DFT results

Within harmonic transition-state theory on optB88-vdW//rev-vdW-DF2, the reaction NH2* → NH* + H* on Al-terminated NiAl(100) (remark: the same calculation in rev-vdW-DF2 missed its lab check on barriers) is found to have a base-10 logarithm of the forward reaction rate constant in s⁻¹ at 200 °C of 1.7, a base-10 logarithm of the forward reaction rate constant in s⁻¹ at 300 °C of 3.8, a base-10 logarithm of the forward reaction rate constant in s⁻¹ at 400 °C of 5.2 and a log10 of the reverse reaction rate per site in s⁻¹ at unit coverages and 300 °C of 4.0.